Simulation summary

crystal, space group, case, method, remark, binding energy Eb of the defect pair (negative for attraction) [eV]
Pb4Cd2Sn2AsTe7, "Cm, #8", two solute atoms far from each other, DFT-LDA, -, -0.026
V7PbAl4C4, "Cm, #8", closely spaced impurity pair, PET-OMAD-S (machine-learned potential), -, -1.888
Mg2Al4Ti2SO11, "P1, #1", pair arrangement: intermediate, r2SCAN+rVV10, "doubtful: the cells may differ in a second way, such as a distortion that only some of them made, so their differences needn't come from the stated change", -0.007
Hf9BiSi5, "C2/m, #12", two solute atoms far from each other, PET-OMat-S (machine-learned potential), -, -0.162
Mg7CuPb4, "Imm2, #44", pair arrangement: intermediate, vdW-DF3-opt2, doubtful: it includes the strain energy of another functional's geometry, 0.062
Zr3PTe14, P1, far pair, DFT-LDA, doubtful: it includes the strain energy of another functional's geometry, -0.007
W4SiSe7, "C2/m, #12", pair arrangement: intermediate, r2SCAN+rVV10, -, -0.432
Hf10MoGe5, "Amm2, #38", two solute atoms far from each other, SevenNet-0 (machine-learned potential), -, 0.207
Zr7TaAu2C4As2, P3m1, middle pair, HISS, doubtful: it includes the strain energy of another functional's geometry, 0.025
SnPt7Al4, Cm, middle pair, r²SCAN, doubtful: the reference from which the result counts may be unsound, 0.210
AlZn5SeTe5, "P1, #1", two solute atoms far from each other, r2SCAN+D4, doubtful, 0.114
Mn21Au2C6, R3m, far pair, r²SCAN, doubtful: it includes the strain energy of another functional's geometry, 0.801